Within DFT (r2SCAN), cubic Sc12Co6Te in Im-3, cubic is found to have a total magnetic moment per atom of 0.1 μB per atom. Within DFT (r2SCAN), Nb3S4 in P63/m is found to have a total magnetic moment per atom of 0.0 μB per atom. Within r2SCAN+U, orthorhombic BaDy2NiO5 in Immm, orthorhombic (remark: 4f moments left out) is found to have a total magnetic moment per atom of 0.0 μB per atom. Within DFT (r2SCAN), CrSi2-type tantalum digermanide is found to have a total magnetic moment per atom of 0.0 μB per atom. MoMnAs2 in P21/m was studied in DFT (r2SCAN), where its total magnetic moment per atom equals 0.0 μB per atom. monoclinic NaLiZnTe2 in P2/m, monoclinic was studied in r2SCAN+rVV10, where its total magnetic moment per atom equals 0.0 μB per atom. Within DFT (r2SCAN), trigonal FeCo4Ga in P3m1, trigonal is found to have a total magnetic moment per atom of 1.6 μB per atom. cubic MnIn4 in Im-3m, cubic was studied in DFT (r2SCAN), where its total magnetic moment per atom equals 0.0 μB per atom. orthorhombic Zr4ZnO2 in Cmcm, orthorhombic was studied in DFT (r2SCAN), where its total magnetic moment per atom equals 0.0 μB per atom. tetragonal CuBe2GaTe4 in I-42m, tetragonal was studied in HSE06+D3, where its total magnetic moment per atom equals 0.0 μB per atom. rhombohedral YAl3Ge3 in R-3, rhombohedral was studied in DFT (r2SCAN), where its total magnetic moment per atom equals 0.0 μB per atom. Within DFT (r2SCAN), HfWO4 in C2/m is found to have a total magnetic moment per atom of 0.0 μB per atom. Within DFT (r2SCAN), tetragonal Sr2Co4GaSi3 in P4mm, tetragonal (remark: the magnetic order is undecided) is found to have a total magnetic moment per atom of 0.0 μB per atom. rhombohedral HgZnTeS in R3m, rhombohedral was studied in r2SCAN+rVV10, where its total magnetic moment per atom equals 0.0 μB per atom. orthorhombic GaNb2VO8 in P21212, orthorhombic was studied in DFT (r2SCAN), where its total magnetic moment per atom equals 0.0 μB per atom. Within HSE06+D3, orthorhombic ScGeSe3 in Cmc21, orthorhombic is found to have a total magnetic moment per atom of 0.0 μB per atom.